Calculated properties

Within SevenNet-0 (machine-learned potential), BaMg2P2O8 (R-3) is found to have a min. optical phonon freq. at Γ (imag. as negative) of 77.37 1/cm.
Within PET-OMat-S (machine-learned potential), CaP₃ (#12) (on the lattice of BaP3) is found to have a min. optical phonon freq. at Γ (imag. as negative) of -31.37 1/cm.
Within rVV10, HfPtS₄ (#164) is found to have a min. optical phonon freq. at Γ (imag. as negative) of 27.72 1/cm.
Within BEEF-vdW, ordered Sn₀.₂₅Si₀.₃₇₅Ge₀.₃₇₅ (#6) is found to have a min. optical phonon freq. at Γ (imag. as negative) of 42.65 1/cm.
CaPt₃Al₂ (#191) was studied in PET-OMat-S (machine-learned potential), where its min. optical phonon freq. at Γ (imag. as negative) equals 29.37 1/cm.
GaAlBiSb (#9) (+4.5% shear strain between [001] and [010]) was studied in DFT-PBEsol, where its min. optical phonon freq. at Γ (imag. as negative) equals 40.62 1/cm.
dreyerite (BiVO₄) (+2.25% biaxial strain in the (001) plane, other dimensions held) was studied in vdW-DF-cx, where its min. optical phonon freq. at Γ (imag. as negative) equals 68.94 1/cm.
ordered Ba₀.₅Sr₀.₅ScS₃ (#8) was studied in DFT-r2SCAN, where its min. optical phonon freq. at Γ (imag. as negative) equals 71.92 1/cm, its ε∞ (isotropic average) equals 5.424 and its orientationally averaged refractive index in the long-wavelength limit equals 2.329.
KAsO₃ (#148) was studied in PET-OMat-S (machine-learned potential), where its min. optical phonon freq. at Γ (imag. as negative) equals 136.6 1/cm, its average lattice thermal conductivity at 300 K equals 5.679 W/(m·K), its κL perpendicular to c at 300 K equals 7.182 W/(m·K), its c-axis phonon thermal conductivity κph at T = 300 K equals 2.672 W/(m·K) and its direction-averaged lattice contribution to the thermal conductivity at 300 K with every element isotopically pure equals 5.696 W/(m·K).
BaSnZnSb2 (Cmc21) (at 2 GPa) was studied in PET-OMAD-S (machine-learned potential), where its min. optical phonon freq. at Γ (imag. as negative) equals 45.17 1/cm.
Mg4SSe3 (Pm-3m) (-1.5% uniaxial strain along [001]) was studied in DFT-PBEsol, where its min. optical phonon freq. at Γ (imag. as negative) equals 76.76 1/cm, its ε∞ (isotropic average) equals 6.384 and its orientationally averaged refractive index in the long-wavelength limit equals 2.527.
Within MACE-MPA-0 (machine-learned potential), ordered Ta₀.₁₂₅Nb₀.₈₇₅ (#123) is found to have a min. optical phonon freq. at Γ (imag. as negative) of 96.29 1/cm.
Within DFT-PBEsol, Hf2RhNi (P4/mmm) is found to have a min. optical phonon freq. at Γ (imag. as negative) of 79.69 1/cm.
NbAuAl2 (P4/mmm) (+2% biaxial strain in the (100) plane, other dimensions held) was studied in DFT-r2SCAN, where its min. optical phonon freq. at Γ (imag. as negative) equals 65.01 1/cm.
Within DFT-r2SCAN, B19 MoIr (#51) (-1% uniaxial strain along [001]) is found to have a min. optical phonon freq. at Γ (imag. as negative) of 89.94 1/cm.
Within DFT-PBEsol, Pb₂SnSe₂Te (#164) (+4.5% biaxial strain in the (10-10) plane) is found to have a min. optical phonon freq. at Γ (imag. as negative) of -51.38 1/cm.
Within DFT-PBEsol, MgZn₂S₂Se (#119) (+1.5% shear strain between [110] and [001]) is found to have a min. optical phonon freq. at Γ (imag. as negative) of 70.91 1/cm, an average lattice thermal conductivity at 300 K of 12.03 W/(m·K), a κL perpendicular to c at 300 K of 13.38 W/(m·K) and a direction-averaged lattice contribution to the thermal conductivity at 300 K with every element isotopically pure of 12.41 W/(m·K).
Within r2SCAN+D3(BJ), tetradymite-type Bi₂Te₂Se (#166) (+3% uniaxial strain along [1-100]) is found to have a min. optical phonon freq. at Γ (imag. as negative) of 35.84 1/cm.
TiWSe₂Te₂ (#156) was studied in r2SCAN+rVV10, where its min. optical phonon freq. at Γ (imag. as negative) equals 20.84 1/cm.
Within DFT (LDA), RbAg₂YCl₆ (#148) is found to have a min. optical phonon freq. at Γ (imag. as negative) of 27.71 1/cm.
Within DFT-PBEsol, PdPtF₆ (#148) is found to have a min. optical phonon freq. at Γ (imag. as negative) of 96.07 1/cm.
Within DFT-PBEsol, SrPbF6 (R-3) (+4.5% shear strain between [1-100] and [11-20]) is found to have a min. optical phonon freq. at Γ (imag. as negative) of 25.50 1/cm, an ε∞ (isotropic average) of 2.061 and an orientationally averaged refractive index in the long-wavelength limit of 1.436.
kesterite Ag₂ZnGeS₄ was studied in DFT-PBEsol, where its min. optical phonon freq. at Γ (imag. as negative) equals 31.67 1/cm, its average lattice thermal conductivity at 300 K equals 1.167 W/(m·K), its κL perpendicular to c at 300 K equals 1.210 W/(m·K), its c-axis phonon thermal conductivity κph at T = 300 K equals 1.080 W/(m·K) and its direction-averaged lattice contribution to the thermal conductivity at 300 K with every element isotopically pure equals 1.171 W/(m·K).
AlNbO₄ (#30) was studied in Hartree-Fock, where its min. optical phonon freq. at Γ (imag. as negative) equals 153.6 1/cm.